Simulation summary

According to PBEsol + non-self-consistent spin-orbit coupling on rescaled r²SCAN geometries, an unsupported Ø 0.58 nm nanowire with [100] axial orientation, made of Al2Pt in Fm-3m, cubic (9-atom Al6Pt3 repeat unit) has a broadened density of states at the Fermi level (EF in the band gap) of 0.0037 states/(eV atom).